Calculated properties

clean (111) surface of platinum in comparison with amorphous SiO$_{2}$ bearing 4.1 OH per square nanometer, initial uptake of MoOCl4 with no inhibitor, precursor partial pressure 10 Pa / transition-state theory on optB88-vdW//r2SCAN+rVV10 (no better than guessing on published processes) (remark: r2SCAN+rVV10 missed its lab check on sticking probabilities; first steps on ideal surfaces, not a film's selectivity; one patch of a glass that a learned potential made; the slab has a lower form; this approach missed its lab check on selectivity; uptake on Pt(111) may be too high) / log10 of the Pt(111)/SiO$_{2}$ uptake rate ratio at 250 °C: 1.1